DFT results

r2SCAN+rVV10 predicts that Rb4Tl2S5 [P-1] has a computed smallest same-k valence-to-conduction gap with SOC of 1.76 eV.
HSE06 predicts that SrScO(BO$_3$) [Pnma] has a computed E$_g$ (direct) of 5.94 eV and a bandgap calculated with spin–orbit coupling (SOC) of 5.94 eV.
r2SCAN+rVV10 gives C$_{24}$H$_{38}$N$_4$NiO$_4$P$_2$S$_4$ [P-1] a Pugh's ratio B/G of 2.34, a longitudinal speed of sound of 3.60 km/s, a transverse acoustic velocity of 1.88 km/s, a v$_m$ of 2.10 km/s, a Debye temperature of 286 K and an amorphous limit of the lattice thermal conductivity of 0.86 W/(m·K).
r²SCAN predicts that Ce$_3$O$_3$S$_2$ [Pnma] has a partial DOS of Ce 5d states at E$_F$ per eV and Ce atom of 0.030, a partial DOS of Ce 4f states at E$_F$ per eV and Ce atom of 2.31, a partial DOS of O 2p states at E$_F$ per eV and O atom of 0.019 and a partial DOS of S 3p states at E$_F$ per eV and S atom of 0.038.
r²SCAN predicts that Sc$_5$Cu$_4$Ga [P4/mmm] has a ρ × λ (worst axis) of 16.5 ×10⁻¹⁶ Ω m².
r²SCAN gives Sc$_6$Zn$_2$Ga [Immm] a hyperbolic bandwidth of 0.00 eV and a mean ε2 over 800–2500 nm (interband only, no Drude term) of 40.
r²SCAN gives Mn$_4$Pt$_{15}$Al [P4/mmm] a volume per atom of 14.9 Å³ per atom.
r²SCAN predicts that Ir-193 Moessbauer spectrometry of Ba$_3$LaIrO$_6$ [R-3c] has a chemical isomer shift of Ir relative to iridium metal of -1.92 mm/s.
r²SCAN predicts that YbCrSb3 [Pbcm] has a per-atom electron population of the occupied Yb(5d) states of 2.0, a per-atom electron population of the occupied Yb(4f) states of 13.7, a normalized first moment of the occupied Yb 4f projected density of states about E$_F$ of -0.35 eV, a per-atom electron population of the occupied Cr(3d) states of 5.0, a normalized first moment of the occupied Cr 3d projected density of states about E$_F$ of -2.36 eV and a per-atom electron population of the occupied Sb(5s) states of 1.6.
r2SCAN+rVV10 predicts that CaTbInBr6 [P-31c] has a ΔH$_f$ of -1.86 eV atom⁻¹.
HSE06 gives Y2Ir2Si2C [C2/m] a computed electronic band gap of 0.00 eV.
r²SCAN predicts that SrCuF$_4$ [I4$_1$/a] has an effective mass of holes in the a–b plane of 29 mₑ.